## missing O atom with 2 H atoms added, near the boundary of amorphous HfO₂ on amorphous In₃GaZn₂O₈, 6.4 Å deep in a-In₃GaZn₂O₈, measured from interface 1
HISS results
remark: one site in one model; the glass itself may hold the carrier; the passivant doesn't stay bonded at the defect; the same calculation in HSE06 missed its lab check
transition level above valence band of amorphous In3GaZn2O8 (+4/+2): 3.11 eV

## W_In with added H near the a-Al₂O₃/a-In₃GaZn₂O₈ interface, 2.5 Å deep in a-In₃GaZn₂O₈, measured from interface 1
HSE06 results
remark: one site in one model; one charge is only metastable; the glass itself may hold the carrier; includes a wider rearrangement of the stack; this method missed its lab check
transition level above valence band of amorphous In3GaZn2O8 (+2/+1): 3.03 eV